| Formula | Space group | Case | Method | Remark | Result |
|---|---|---|---|---|---|
| CdSnGeAsP | P1, #1 | - | DFT (r2SCAN) | - | density of states at the Fermi level with spin-orbit coupling 0.04 per eV per atom |
| calcium bichromate | P2₁, #4 | - | DFT (r2SCAN) | - | electronic contribution to the dielectric constant 2.92; ionic contribution to the dielectric constant 3.06; real part of the refractive index 1.71; birefringence 0.150; reflectance in the transparent region below the gap 0.068; electronic part of the polarisability (α_el) 15.9 Å³ per formula unit |
| CoCrV₄O₁₂ | P1, #1 | - | r2SCAN+U | - | Co-projected mean phonon frequency 185 1/cm; Cr-projected mean phonon frequency 284 1/cm; V-projected mean phonon frequency 385 1/cm; O-projected mean phonon frequency 428 1/cm |
| CdAlAsSe | R3m | - | DFT (r2SCAN) | - | n_o 2.699; refractive index for polarisation parallel to the c-axis 2.774 |
| ZnIn2SnP4 | I-42m | - | HSE06+SOC | - | intrinsic electrical conductivity in the a direction divided by the relaxation time at 900 K 0.00067 ×10¹⁸ per Ω m s; σ_cc/τ at zero doping and T = 900 K 0.00061 ×10¹⁸ per Ω m s |
| Ni2In-type strontium dihydride | - | - | r2SCAN+SOC | - | electrical conductivity per relaxation time σ/τ of the undoped material at 900 K 0.00010 ×10¹⁸ per Ω m s |
| BaSc₂Ge₃O₁₀ | P2₁/m, #11 | - | DFT (r2SCAN) | - | Fröhlich polaron constant α of conduction electrons 2.41; polaronic binding energy of a conduction electron 146 meV; electron polaron mass 0.91 m_e; α_h 8.50; effective longitudinal optical phonon frequency 59 meV |
| BaYCuS₃ | Cmcm, #63 | - | DFT (r2SCAN) | - | Ba rms displacement ⟨u²⟩^(1/2) per Cartesian component at 0 K 4.1 pm; Ba rms displacement ⟨u²⟩^(1/2) per Cartesian component at 300 K 10.9 pm |
| HgZnSeS | R3m, #160 | temp. 300 K | r2SCAN+rVV10 | - | median v_g of heat-carrying phonons along the κ_max direction 1.4 km s⁻¹; κ-weighted median phonon lifetime for transport along the most conductive direction 5.0 ps |
| CdZnS₂ | Pna2₁, #33 | - | DFT (r2SCAN) | - | centre of the most intense infrared absorption band 244 1/cm; IR intensity of the most intense mode 338 km/mol; infrared intensity sum 1096 km/mol; maximum polar-mode LO frequency ω_LO 331 1/cm |
| CuSn₂As₃ | Cc, #9 | temp. 600 K | r2SCAN+rVV10 | - | third- to second-order force ratio F_3/F_2 in percent at classical thermal displacements 27; four-phonon scattering as a percentage of all scattering of heat-carrying phonons 21; percentage contribution of tunneling to thermal conductivity 4 |
| Lu₆IrO₁₂ | R-3, #148 | - | DFT (r2SCAN) | - | direction-averaged coefficient of linear thermal expansion (CLTE) at 300 K 7.8 ppm/°C; average linear CTE (300–1000 K) 8.9 ppm/°C; full-QHA average linear expansion coefficient α at 300 K 8.1 ppm/°C; average Gruneisen parameter at 300 K 1.46; thermal pressure coefficient at 300 K 3.8 MPa/K; volumetric expansion from zero-point vibrations relative to the static lattice 0.61 % of volume |
| BaAg₂SiTe₃Se | P1, #1 | - | r2SCAN+SOC | The undoped crystal's own electrons and holes change the coefficient by 10 μV/K or more up to 10¹⁹ per cm³ at 600 K and up to 10¹⁹ at 900 K, and the second set's often at heavier doping and lower temperature too. Those values hang on the gap, and on giving electrons and holes the same relaxation time. r2SCAN usually makes a gap too narrow. HSE06 gives these bands a gap of 0.55 eV | number density of carriers of each sign without doping at 300 K 9.4e+16 cm⁻³; number density of carriers of each sign without doping at 600 K 2.1e+18 cm⁻³; number density of carriers of each sign without doping at 900 K 8e+18 cm⁻³ |
| MnNbF₆ | P-1, #2 | - | hybrid DFT (HSE06) | - | electronic contribution to the dielectric constant 2.28; real part of the refractive index 1.51; birefringence 0.024; reflectance in the transparent region below the gap 0.041; electronic part of the polarisability (α_el) 8.47 Å³ per formula unit |
| Gd3NbO7 | Pnma | - | DFT (r2SCAN) | - | vibrational contribution to the free energy at 50 K 58 meV per atom; vibrational contribution to the free energy at 100 K 56 meV per atom; vibrational contribution to the free energy at 200 K 45 meV per atom; vibrational contribution to the free energy at 298 K 25 meV per atom; vibrational contribution to the free energy at 600 K -73 meV per atom; vibrational contribution to the free energy at 1000 K -258 meV per atom |
| ZnNi2IrO6 | R3 | at 300 K | r2SCAN+U | - | phonon frequency below which 50% of the heat is carried for a grain size of 100 nm 77 1/cm; phonon frequency below which 90% of the heat is carried for a grain size of 100 nm 160 1/cm |